Simulation summary

At the DD-r2SCAN level, the Mg-Si pair (Mg_Si–Si_C) in 4H-SiC (P6₃mc, no. 186) (in its lowest form at each charge) (remark: not checked against measurements) shows a (0/+3) CTL above the VBM of 1.23 eV, a pressure coefficient of ε(+3/0) − EV of 15 meV/GPa and a pressure coefficient of EC − ε(+3/0) of -12 meV/GPa.

According to r2SCAN+rVV10//rev-vdW-DF2, AlH(CH₂CHCH₂) on Al-terminated NiAl(100) (remark: the same calculation in rev-vdW-DF2 missed its lab check; some starts fell apart, so it may be short-lived) has a reaction energy of formation from solid aluminum, gaseous CH₄ and gaseous H₂ of 1.54 eV.

At the PBE0-D3(BJ) on r2SCAN+rVV10 geometries level, the reaction W-O + H2S → W-SH + H-O of one molecule with one W-O bond in non-crystalline WO₃ (at one 1.7 Å bond picked for a low product, with the attacked W bonded to 4 O, and the leaving O to 1 W) (remark: not checked against measurements; a learned potential made the glass; other bonds change too; its cells are open ones, with large voids; the search is unsure in glasses with a metal) shows an initial-state energy (molecule next to the bond) referenced to the free gas and the bare glass of -0.29 eV.

At the HSE06 ΔSCF on r2SCAN geometries level, a Zn atom (neighbours O at 1.94, 1.98, 2.03 and 2.05 Å; nearest metal Zn at 2.97 Å) in amorphous oxide of In and Zn in the atomic ratio 1:2 (defect-free, quenched sample 5) (remark: not checked against measurements; a learned potential made the glass) shows a Zn 2p BE shift vs. mean Zn BE of the defect-free film of 0.19 eV.

According to PBEsol, Th hopping along the Ir/TiN coincidence interface (Ir(111) ∥ TiN(111), Ti-terminated) (matched at 16:13 surface cells, rotated by 13.9°, TiN strained by 0.8% and 0.8%) (remark: the same calculation in r2SCAN missed its lab check; an idealized interface) has an excess energy of Th on a substitutional site over the most favorable Th configuration there of 0.00 eV and an energy of the Th_Ir–V_Ir pair relative to the most stable Th state there of 0.32 eV.

According to optB88-vdW//rev-vdW-DF2, the reaction Cu(dmap)* + H* → Cu* + Hdmap* on Al/Cu-terminated η2-CuAl(001) (axes b < c < a) (Hdmap: 1-dimethylamino-2-propanol, dmap: 1-dimethylamino-2-propoxide) (remark: this method puts whole depositions too far uphill) has a ΔEr (each adsorbed species calculated separately) of 1.20 eV.

According to HSE06-D3(BJ)//r2SCAN+rVV10, the etch step (*O)2SiF2 + HF(g) + H2O(g) → (*O)SiF3 + *OH + H2O(g) (HF breaking the Si-O back bond, with H2O as the proton's relay; once the site has reacted with 2 HF) on bare α-quartz SiO₂(0001) reconstructed into surface Si–O–Si bridges (1.44 nm² cell) (remark: r2SCAN+rVV10 missed its lab check on barriers; a better way to the gas may need less) has an overall activation barrier including desorption (largest uphill energy difference from any state to a later one) of 0.60 eV.

According to PBEsol, Ni₂Si (Pnma, no. 62) (Co2Si-type structure, axes b < a < c, in tension along [001], other stresses relaxed) has a tensile Cauchy stress σ at a strain of 13.8% of 14.3 GPa, a tensile Cauchy stress σ at a strain of 14.4% of 14.4 GPa, a tensile Cauchy stress σ at a strain of 14.7% of 14.4 GPa and a tensile Cauchy stress σ at a strain of 15% of 10.7 GPa.

At the RPBE + harmonic transition-state theory on rescaled r2SCAN geometries and vibrations level, Arᵢ migration in Pd (Fm3̄m, no. 225) (at rest Ar takes a site of Pd and pushes that atom out, under 1 bar of Ar, as if the solution stayed dilute and no compound formed) (remark: not checked against measurements; run without spin, though r2SCAN would give the crystal moments; the small cell strains the interstitial, raising its energy; the small cell strains the saddle, raising its energy; a lower path may have been missed; reaching this path from the most stable site may cost more) shows a log₁₀ of the permeability Φ (atoms m⁻¹ s⁻¹) at 100 °C of -100.0, a log₁₀ of the permeability Φ (atoms m⁻¹ s⁻¹) at 400 °C of -48.3 and a log₁₀ of the permeability Φ (atoms m⁻¹ s⁻¹) at 800 °C of -24.3.

According to PW6B95-D3(BJ)//ωB97X-D3(BJ), the gas-phase ligand-exchange reaction AlHF₂ + BH₃ → AlH₂F + BH₂F (remark: not checked against measurements) has a ΔrH(298 K) of 31.0 kJ mol⁻¹.

According to r2SCAN+rVV10, the band of the umbrella of CH3 bonded to N (2 modes per cell) at the reacting site before the step O-H* + O-SiMe2(NMe2)* → (O)2SiMe2* + HNMe2 (earlier: SiMe2(NMe2)2 binds at O-H and loses NMe2 as HNMe2) on α-Al₂O₃(0001) (hydroxylated, bridging OH: 15.3 nm⁻²) (1.4 nm² cell) (remark: not checked against measurements) has an IIR per cell (E ⊥ surface) of 0.3 km/mol.

At the PBEsol on r2SCAN geometries level, W on Ru's site in amorphous Ru50Ti50 (mean over sites) (remark: not checked against measurements; a learned potential made the glass) shows a site-substitution energy against elemental bulk W and Ru of 0.99 eV.

According to ωB97M-V/SMD//B3LYP-D4 with no outer waters and a literature proton hydration energy, the protolytic equilibrium [Mg(C₆H₆O₇)(H₂O)₃] ⇌ [Mg(C₆H₅O₇)(H₂O)₃]⁻ + H⁺ in aqueous medium (ligand, in any protonation state: citrate) (remark: this method missed its lab check; the method's mean absolute error on like measurements is 4.1 log units) has a negative base-10 logarithm of the acid dissociation constant at 25 °C of 3.3 and a standard Gibbs free energy of reaction at 25 °C of 19.1 kJ mol⁻¹.

At the LDA on r2SCAN+rVV10 geometries level, the short-circuited W(110)/Pca2_1-Hf₀.₅Zr₀.₅O₂(001)/W(110) heterostructure (8 cation planes thick, ordered alloy, at -1% biaxial strain, bcc W strained to fit the film, abrupt single-domain model, polarization counted from cubic fluorite) (remark: not checked against measurements) shows a through-thickness electric field in the film (positive along P, negative against it) of 2.0 MV/cm.

According to RPBE//rev-vdW-DF2, the reaction Ru(dmbd)(CO)3* + O* → Ru(dmbd)(CO)2* + CO2* on Ru(10-15) precovered with 5.9 O per nm² (1.69 nm² cell, dmbd: 2,3-dimethylbutadiene) (remark: the layer rearranges into a higher form than its reference, and a lower one may exist; the search may have missed a lower arrangement of the layer) has an activation energy relative to the separately adsorbed reactants of 1.34 eV.

At the HSE06 level, the N interstitial (Nᵢ) in cubic Sc₂O₃ (in the lowest form on its migration path) (remark: a rival form or path lies close; not checked against measurements) shows a lowest eigenvalue of the elastic dipole tensor in charge state +3, with the Fermi level at the VBM (positive for lattice expansion) of 13.2 eV, an intermediate principal value of the force dipole tensor (elastic dipole, positive for dilation of the crystal) in the +3 charge state, EF at the valence band top of 16.6 eV and a largest principal value of the elastic dipole tensor in charge state +3 with the Fermi level at the VBM (positive for lattice expansion) of 16.7 eV.

At the binary-encounter-Bethe (BEB) theory on G0W0 levels//ωB97X-D3(BJ) level, gaseous MoCl3(PMe3) (name: trichloro(trimethylphosphine)molybdenum) (remark: not checked against measurements; a ground state's spin is unsure) shows a maximum of the total ionization cross section σ_ion(E) for electron collisions of 29.9 Å² and an incident electron energy at maximum ionization cross section of 68 eV.

According to LAK on r2SCAN geometries, a metal with a share of the trapped electrons at interstitial H (charge -1; with two electrons trapped on metals) in amorphous InGaZnO_x (In/Ga/Zn molar ratio 1/1/4) (remark: such values missed their lab check, which had only other elements; a learned potential made the glass; some sites may ionize in a larger cell; some sites aren't minima in HSE06; some sites include a lasting rearrangement of the glass; most sites are probably less stable than at charge +1) has an average magnitude of C_Q = e²qQ/h for ¹¹⁵In over the 3 sites with In–O coordination number 5 of 284 MHz.

At the harmonic transition-state theory on RPBE//rev-vdW-DF2 level, the cyclo[C(CH₃)(SiI₂)CHCHCHCH]* → cyclo[C(CH₃)(SiI)CHCHCHCH]* + I* step on ZrSi₂(021) (Si termination, axes c < a < b) (remark: the saddle has no imaginary mode on a rigid slab; the barrier may be too low, as DFT didn't follow the whole path) shows a log10 of the forward rate constant in s⁻¹ at 200 °C of 12.4, a log10 of the forward rate constant in s⁻¹ at 300 °C of 12.5, a log10 of the forward rate constant in s⁻¹ at 400 °C of 12.5 and a log10 of the backward rate constant in site⁻¹ s⁻¹ at 300 °C and unit coverages of 1.3.

According to LAK on r2SCAN geometries, a Zn atom (bonded to 4 O at 1.97 to 2.11 Å) in amorphous InGaZnO_x (In/Ga/Zn molar ratio 1/4/1) (defect-free, quenched sample 8) (remark: such values missed their lab check; a learned potential made the glass) has a ⁶⁷Zn NMR quadrupolar coupling parameter C_Q of -21.7 MHz.

According to rev-vdW-DF2, solid In2(CH2SiMe3)4(dmae)2 (CH2SiMe3 has SMILES C[Si](C)(C)[CH2-]) (molecular crystal, space group C2/c, 2 formula units per primitive cell) has a volumetric mass density of 1.326 g/cm^3 and a length of the crystallographic unique axis of 18.230 Å.

According to rev-vdW-DF2, the band of the N-H stretch of hydrogen-bonded NH bonded to three Al (one mode per cell) at the reacting site before the step N-H* + N-Hf(NH2)3* → (N)2Hf(NH2)2* + NH3 (earlier: HfCl4 binds at N-H and loses Cl as HCl, then NH3 replaces the grafted group's Cl with NH2, releasing HCl (three times)) on NH₂/H-terminated AlN(101̄0) (one NH₂ on each surface Al, one H on each surface N) (0.9 nm² cell) has an ω_harm of 3044 cm⁻¹.

According to r2SCAN+rVV10, a surface Al atom (bonded to 9 Al, and to O of the adsorbate; 0.2 Å above the adsorbate-free surface's top heavy atom; one of 2 alike) beside intact adsorbed hexafluoroacetylacetone (enol) on clean Al(111) surface (coverage 0.91 per nm²) has a lower end of the Al–Al bond-length range of 2.80 Å, a longest Al-Al bond distance of 2.98 Å and an Al(surface)-O(adsorbate) bond distance of 1.80 Å.

At the RPBE//r2SCAN+rVV10 level, the reaction C-H* + ZnEt2 → C-ZnEt* + C2H6 (ligand exchange on a hydrogen-ended surface) on diamond(111) surface terminated by one H atom on every top-layer C atom (0.88 nm² cell) (remark: not checked against measurements) shows a surface reaction barrier from the adsorbed reactant, E_act of 3.11 eV, a saddle-point energy relative to the separated reactants of 3.40 eV, a barrier for the back reaction of the adsorbed products of 2.97 eV and an overall barrier height, largest energy difference between any state and a later, higher one, counting desorption of 3.40 eV.

At the transition-state theory with Eckart tunneling on PW6B95-D3(BJ)//ωB97X-D3(BJ) level, the SiH₃N(CH₃)₂ + Ga(CH₃)₃ → SiH₂(CH₃)(N(CH₃)₂) + GaH(CH₃)₂ ligand-transfer reaction in the gas phase (remark: not checked against measurements) shows a log10 k at 100 °C (high-pressure limit, k in cm³ molecule⁻¹ s⁻¹) of -26.3, a log10 k at 200 °C (high-pressure limit, k in cm³ molecule⁻¹ s⁻¹) of -24.1, a log10 k at 300 °C (high-pressure limit, k in cm³ molecule⁻¹ s⁻¹) of -22.7 and a log10 k at 400 °C (high-pressure limit, k in cm³ molecule⁻¹ s⁻¹) of -21.6.

According to transition-state theory on rev-vdW-DF2//r2SCAN+rVV10, the reaction O-H* + ZnEt2 → O-ZnEt* + C2H6 (first ligand exchange) on Si₀.₅Ge₀.₅(100), with OH on each dimer's Si and H on its Ge, on alternate sides of the row (1.22 nm² cell) (remark: r2SCAN+rVV10 missed its lab check on barriers; one random arrangement of the alloy) has a log10 of the reaction rate per free site in s⁻¹ from the gas at 1 Torr and 100 °C of -1.5, a log10 of the reaction rate per free site in s⁻¹ from the gas at 1 Torr and 200 °C of -1.2, a log10 of the reaction rate per free site in s⁻¹ from the gas at 1 Torr and 300 °C of -1.0, a log10 of the reaction rate per free site in s⁻¹ from the gas at 1 Torr and 400 °C of -0.8, a common logarithm of the rate constant in s⁻¹ for the adsorbed reactant to cross the barrier at 100 °C of 3.6 and a common logarithm of the rate constant in s⁻¹ for the adsorbed reactant to cross the barrier at 200 °C of 5.6.

According to optB88-vdW//rev-vdW-DF2, the reaction cyclo[C(CH2O)CHCHCHCH]* → cyclo[C(CH2)CHCHCHCH]* + O* on Rh(100) (remark: not checked against measurements) has a ΔEr (each adsorbed species calculated separately) of -0.32 eV.

At the RPBE level, InAs (F-43m) (in shear on (110) along [1-10], other stresses relaxed) (remark: not checked against measurements; another distortion may set in much earlier) shows a γ_eng at τ_peak of 38.5 %.

According to HSE06, Re on Mo's site next to interstitial H in 2H-MoS2 (P63/mmc) (2H polytype, at the measured lattice, charge 0, Cs symmetry, local vibrational mode: the 2nd highest of 3, a bend or wag of H across its bond to S) has a harmonic vibrational wavenumber of 866 cm⁻¹.

According to optB86b-vdW, an Te/Te-interfaced GaSe-type Ga₂SeTe bilayer, atomic planes Se-Ga-Ga-Te-Te-Ga-Ga-Se from the bottom, sliding AbbA BccB to AbbA CaaC (sites lettered from the bottom, anions in capitals) (remark: not checked against measurements) has a lattice parameter fixed to that of the isolated monolayer of 3.935 Å, a change in the electrostatic potential jump, upper minus lower vacuum of 73.1 mV, a switchable 2D polarisation (half the magnitude of the change in vertical dipole per unit area) of 0.323 pC/m, a C11 (2D, monolayer) of 65.1 N/m and a C12 (2D, monolayer) of 14.3 N/m.

At the RPBE//r2SCAN+rVV10 level, the reaction S(g) → S(surface) on gold (100) surface, bare before adsorption, with 8.9 × 10¹⁴ S atoms/cm² adsorbed (1.34 nm² cell) (remark: r2SCAN+rVV10 missed its lab check; a rebuilt layer, which a real surface needn't reach) shows a mean differential reaction energy over the range from zero to this coverage of -2.93 eV.

According to r2SCAN+rVV10, an isolated ZnO(100) slab of 8 cation planes built from the B1 (Fm-3m) phase (2×2 cell, with 4 H2O taken up on each face per 36 Å² cell) (remark: not checked against measurements) has an in-plane surface stress τ in the direction of the 6.02 Å cell vector (positive in tension) of -0.11 N/m, a diagonal component of the surface stress tensor perpendicular to the 6.02 Å lattice vector (tension taken as positive) of -0.11 N/m and an absolute shear surface stress along the 6.02 Å lattice vector of 0.01 N/m.